transition-state theory on rev-vdW-DF2//r2SCAN+rVV10 (no better than guessing on published processes) run on adsorbate-free TiN(100) versus a-Si3N4 with coverages of 4.3 NH2 nm⁻² and 4.3 NH nm⁻², initial uptake of RuO4 after the inhibitor ethanol (100 Pa; a layer with a one-molecule gap in each cell wherever it stays), precursor at 10 Pa (remark: this method missed its lab check on sticking probabilities; first steps on ideal surfaces, not a film's selectivity; one patch of a glass that a learned potential made; the slab has a lower form; this approach missed its lab check on selectivity; uptake on Si3N4 is rough; uptake on TiN(100) is rough) finished: log10 of the uptake rate on TiN(100) over that on Si3N4 (150 °C) = 9.5, log10 of the uptake rate on TiN(100) over that on Si3N4 (250 °C) = 9.0